First-principles data

Within r2SCAN meta-GGA, Na₂PtAs₂ (sodium platinum arsenide) [#63] is found to have a DOS near E_F (about ±0.4 eV) of 0.205 states/eV per atom.
Within DFT (PBE), YAlSc₄N₆ (yttrium aluminum scandium nitride) [#8] is found to have a volumetric mass density of 4.561 g/cm³, a mean NN distance of 2.212 Å, a lattice parameter along the a axis of 16.53 Å, a cell parameter along the b axis of 3.188 Å, a lattice parameter c of 5.553 Å and a lattice angle β of the conventional cell of 109.1 °.
The (010) surface of Ge2STe [Cm] (11.9 Å film) was studied in optB86b-vdW, where its ionisation energy equals 4.93 eV.
Within PET-MAD-S 1.6+D3(BJ) (machine-learned potential), BiSbBr₆ [#5] is found to have a V/N of 34.2 Å3/atom.
Neutral Geᵢ in MgGeN₂ [#160] (28 atoms per supercell) was studied in r2SCAN meta-GGA, where its largest host-atom relaxation distance equals 1.609 Å.
SnGePCl [#31] was studied in PBE+D2 (remark: doubtful: it includes the strain energy of another functional's geometry), where its formation energy per atom equals -0.35 eV atom⁻¹.
Within DFT-LDA, neutral V_Se (site 1 of 3) in ordered WS₀.₅Se₁.₅ [#156] (24 atoms per supercell) is found to have a theoretical maximum gap around the Fermi energy of 0.266 eV and a theoretical E_gap (HOMO-LUMO) of 0.266 eV.
NiAs-type CrSb(112̄0) surface (thickness t = 4.0 Å) was studied in DFT (PBEsol), where its DOS near E_F (about ±0.4 eV) equals 0.508 states/eV per atom, its spin polarization around the Fermi energy equals 59.04 % and its max. atomic spin moment m_s equals 3.292 μ_B.